{"compound": "amorphous HfO2 with 6.7 OH per nm²", "system": "reaction O-H* + Mo(cht)(CO)3 → O-Mo(CO)3(cht·H)* (Mo(cht)(CO)3 = tricarbonyl(cycloheptatriene)molybdenum), 1.19 nm² cell", "method": "HSE06-D3(BJ)//r2SCAN+rVV10", "remark": "not checked against measurements; one patch of a glass that a learned potential made", "reaction energy (from the separated reactants to the adsorbed products, with the surface annealed) [eV]": -0.68}